First-principles data

We ran transition-state theory on r2SCAN+rVV10 on the etch step (*N)2(*NH)Si(OCH3) + HF(g) + H2O(g) → (*N)2(*NH)SiF + CH3OH(g) + H2O(g) (HF replacing OCH3, with H2O as the proton's relay) on (0001) face of beta-Si$_{3}$N$_{4}$ carrying 6.0 NH$_{2}$ and 6.0 NH groups per square nanometer (1.50 nm² supercell) (remark: this method missed its lab check on barriers; a lower path may exist) and found that its log10 of the forward rate constant (s⁻¹) at 25 °C, starting from the adsorbed reactant is -16.8, its log10 of the forward rate constant (s⁻¹) at 250 °C, starting from the adsorbed reactant is -4.5 and its log10 of the forward rate constant (s⁻¹) at 600 °C, starting from the adsorbed reactant is 1.9.

We ran transition-state theory on HSE06-D3(BJ)//r2SCAN+rVV10 on the reaction AsH2C(CH3)3(g) + CH3* → AsHC(CH3)3* + CH4(g) (exchange with a surface group; the molecule's H atom bonds to the surface group's C atom, and the rest of the molecule stays on the surface) at a surface In atom on otherwise clean mixed-dimer InP(001)-(2×4) surface (adjacent P-H group, surface supercell of 2.77 nm²) (remark: not checked against measurements; a higher saddle may lie on the way; the barrier may be largely the molecule's release from another site) and found that its base-10 logarithm of the rate constant (s⁻¹) at 400 °C, with the adsorbed state as the initial state is -0.6, its base-10 logarithm of the rate constant (s⁻¹) at 550 °C, with the adsorbed state as the initial state is 1.7 and its base-10 logarithm of the rate constant (s⁻¹) at 700 °C, with the adsorbed state as the initial state is 3.4.

When the reaction Cl* + H* → HCl(g) (recombinative desorption) at the two atoms of one dimer (Si-Cl and Si-H) on otherwise H-covered Si(001)-2×1, strained by −3.0% in its plane (2.22 nm² cell) is calculated with transition-state theory on ωB97M-V//r2SCAN+rVV10 (remark: r2SCAN+rVV10 missed its lab check on barriers; the products lie above the transition state; the saddle may be that of another motion), the log10 k (k in s⁻¹) at 400 °C is -6.2, the log10 k (k in s⁻¹) at 600 °C is -1.4, the log10 k (k in s⁻¹) at 800 °C is 1.6 and the log10 k (k in s⁻¹) at 1000 °C is 3.7.

When the etch step (*O)Si(OH)3 + H2O(g) + H2O(g) → *OH + H2O(g) + Si(OH)4(g) (H2O breaking the last Si-O back bond, with a second H2O as the proton's relay; once the site has reacted with 1 H2O) on α-quartz SiO$_{2}$(0001) with a geminal silanol density of 9.7 nm⁻² (1.44 nm² supercell) is calculated with transition-state theory on HSE06-D3(BJ)//r2SCAN+rVV10 (remark: r2SCAN+rVV10 missed its lab check on barriers; a higher saddle may lie on the way; the products lie above the transition state), the log10 of the forward rate constant (s⁻¹) at 25 °C, starting from the adsorbed reactant is -26.6, the log10 of the forward rate constant (s⁻¹) at 250 °C, starting from the adsorbed reactant is -10.4 and the log10 of the forward rate constant (s⁻¹) at 600 °C, starting from the adsorbed reactant is -1.8.

We ran transition-state theory on r2SCAN+rVV10 on the reaction Sn (second layer) + Si (top layer) → Sn (top layer) + Si (second layer) (direct exchange between the top two layers; the two bonded atoms swap places directly, with no adatom or vacancy to help) on H/Si(001)-(2×1) with ε∥ = −3.0% (surface cell area 2.22 nm²) (remark: not checked against measurements) and found that its log10 k (k in s⁻¹) at 400 °C is -4.2, its log10 k (k in s⁻¹) at 600 °C is -0.1, its log10 k (k in s⁻¹) at 800 °C is 2.6 and its log10 k (k in s⁻¹) at 1000 °C is 4.4.

When the reaction SiH2Cl2(g) → SiH2Cl* + Cl* (dissociative adsorption) at the two atoms of one dimer (bare Ge and bare Ge) on otherwise H-terminated Si(001)-(2×1) (surface cell area 2.36 nm²) is calculated with transition-state theory on ωB97M-V//r2SCAN+rVV10 (remark: r2SCAN+rVV10 missed its lab check on barriers), the base-10 logarithm of the rate constant (s⁻¹) at 800 °C, with the adsorbed state as the initial state is 9.9 and the base-10 logarithm of the rate constant (s⁻¹) at 1000 °C, with the adsorbed state as the initial state is 10.2.

We ran transition-state theory on ωB97M-V//r2SCAN+rVV10 on the reaction O-H* + O-AlMe2* → (O)2AlMe* + CH4 (later ligand exchange; following O-H* + AlMe3 → O-AlMe2* + CH4; the grafted Al is bonded to one O and one OH of the surface) on amorphous InGaZnO4 with 6.9 OH per nm² (1.16 nm² cell) (remark: r2SCAN+rVV10 missed its lab check on barriers; one patch of a glass that a learned potential made) and found that its log10 k (k in s⁻¹) at 100 °C is -2.6, its log10 k (k in s⁻¹) at 200 °C is 0.4, its log10 k (k in s⁻¹) at 300 °C is 2.3 and its log10 k (k in s⁻¹) at 400 °C is 3.6.

When the reaction H* + H* → H2(g) (recombinative desorption) at two neighbouring top atoms (C-H and C-H) on 4H-SiC(000$\bar{1}$):H (surface cell area 0.98 nm²) is calculated with transition-state theory on RPBE//r2SCAN+rVV10 (remark: r2SCAN+rVV10 missed its lab check on barriers; a spin crossing wasn't calculated), the log10 k (k in s⁻¹) at 1100 °C is -0.9, the log10 k (k in s⁻¹) at 1350 °C is 1.5 and the log10 k (k in s⁻¹) at 1600 °C is 3.2.

When the reaction Sb(CH3)3(g) → Sb(CH3)2* + CH3* (dissociative adsorption) at two bonded surface atoms (bare Ge and bare Ge) on H/Ge(110) surface, H-covered everywhere but the reaction site (surface cell area 1.36 nm²) is calculated with transition-state theory on r2SCAN+rVV10 (remark: this method missed its lab check on barriers; a higher saddle may lie on the way), the base-10 logarithm of the rate constant (s⁻¹) at 300 °C, with the adsorbed state as the initial state is -1.1, the base-10 logarithm of the rate constant (s⁻¹) at 400 °C, with the adsorbed state as the initial state is 1.0 and the base-10 logarithm of the rate constant (s⁻¹) at 500 °C, with the adsorbed state as the initial state is 2.5.

We ran transition-state theory on RPBE//r2SCAN+rVV10 on the etch step *Ti + *OH + HF(g) + HF(g) → *Ti-F + HF(g) + H2O(g) (HF turning OH into H2O, with a second HF as the proton's relay) on hydroxylated anatase TiO2(001), with 4.7 terminal OH per nm² (1.28 nm² cell) (remark: not checked against measurements; the products lie above the transition state) and found that its base-10 logarithm of the forward rate constant in s⁻¹ at 25 °C, with the adsorbed state as the initial state is -0.9, its base-10 logarithm of the forward rate constant in s⁻¹ at 250 °C, with the adsorbed state as the initial state is 4.4 and its base-10 logarithm of the forward rate constant in s⁻¹ at 600 °C, with the adsorbed state as the initial state is 7.3.

We ran transition-state theory on RPBE//r2SCAN+rVV10 on the etch step *Ti + *Cl → TiCl(g) (the Ti is an adatom, and takes Cl from the terrace) on (0001) surface of titanium carrying 0.8 Cl per nm² on the terrace (surface unit cell of 1.19 nm²) (remark: not checked against measurements; its electronic state is in doubt; r2SCAN+rVV10's magnetism here may be an artefact; the products lie above the transition state; the saddle may be that of another motion) and found that its log10 k for crossing the barrier at 25 °C (k in s⁻¹) is 9.4, its log10 k for crossing the barrier at 250 °C (k in s⁻¹) is 10.7 and its log10 k for crossing the barrier at 600 °C (k in s⁻¹) is 11.4.

When the reaction MoCl5 → MoCl4* + Cl* (dissociative adsorption) on clean ($\bar{1}$11) facet of monoclinic HfO$_{2}$ (surface cell area 1.31 nm²) is calculated with transition-state theory on ωB97M-V//r2SCAN+rVV10 (remark: r2SCAN+rVV10 missed its lab check on barriers), the base-10 logarithm of the rate constant (s⁻¹) at 100 °C, with the adsorbed state as the initial state is 8.4, the base-10 logarithm of the rate constant (s⁻¹) at 200 °C, with the adsorbed state as the initial state is 9.3, the base-10 logarithm of the rate constant (s⁻¹) at 300 °C, with the adsorbed state as the initial state is 9.8 and the base-10 logarithm of the rate constant (s⁻¹) at 400 °C, with the adsorbed state as the initial state is 10.2.